{"formula": "α-AlF3(01-12), five-coordinated site", "case": "top Al atom (originally bonded to 5 F) carrying 1 DME (DME = 1,2-dimethoxyethane), 1.92 nm² cell", "xc": "r2SCAN+rVV10", "atomic charge of Al from Bader analysis [e]": 2.66, "total Bader charge of the ligands [e]": 0.09, "outward movement of the Al atom [Å]": 0.24, "shortest aluminum–surface bond length [Å]": 1.76, "number of remaining Al–surface bonds": 5}